formula  symmetry  system  theory  remark  result
β-Si3N4  P63/m  P on Si's site next to interstitial H, charge +1, spin 1/2, about C1 symmetry, nucleus: N with 3 Si at 1.73 to 1.74 Å, 2.41 Å from the atom with the most spin  hybrid DFT (HSE06)  this charge is never the stable one  ¹⁴N Fermi contact hyperfine constant 5.08 MHz; b(¹⁴N) in A∥ = a + 2b 2.78 MHz; C$_{Q}$(¹⁴N) -2.27 MHz; asymmetry parameter of the electric-field-gradient (EFG) tensor 0.07; integrated spin magnetization in the atom's Voronoi volume 0.044 electrons; PAW-sphere s spin population of the atom 0.002 electrons
wurtzite GaN  P6$_{3}$mc  substitutional Ge on the N site, charge +1, spin 1, about C3v symmetry, nucleus: N with 4 Ga at 1.92 to 1.97 Å, 3.24 Å from the atom with the most spin, mean of 6 alike  DD-PBE0 on HSE06 geometries  -  ¹⁴N Fermi contact hyperfine constant 6.04 MHz; b(¹⁴N) in A∥ = a + 2b 2.24 MHz; C$_{Q}$(¹⁴N) 0.37 MHz; integrated spin magnetization in the atom's Voronoi volume 0.085 electrons
wurtzite AlN  -  vacancy-H pair (V$_{N}$–H$_{i}$), charge -1, spin 1/2, about C1 symmetry, nucleus: N with 4 Al at 1.85 to 1.94 Å, 4.85 Å from the atom with the most spin  hybrid DFT (HSE06)  -  ¹⁴N Fermi contact hyperfine constant 16.1 MHz; b(¹⁴N) in A∥ = a + 2b 1.49 MHz; C$_{Q}$(¹⁴N) -0.31 MHz; asymmetry parameter of the electric-field-gradient (EFG) tensor 0.31; integrated spin magnetization in the atom's Voronoi volume 0.037 electrons; PAW-sphere s spin population of the atom 0.005 electrons
sinoite (Si$_{2}$N$_{2}$O)  -  substitutional Ge on the Si site, charge -1, spin 1/2, about C1 symmetry, nucleus: N with 2 Si at 1.69 to 1.70 Å and 1 Ge at 1.89 Å, 1.89 Å from the atom with the most spin  hybrid DFT (HSE06)  this charge is never the stable one  ¹⁴N Fermi contact hyperfine constant 25.2 MHz; b(¹⁴N) in A∥ = a + 2b 2.07 MHz; C$_{Q}$(¹⁴N) -2.38 MHz; asymmetry parameter of the electric-field-gradient (EFG) tensor 0.34; integrated spin magnetization in the atom's Voronoi volume 0.046 electrons; PAW-sphere s spin population of the atom 0.008 electrons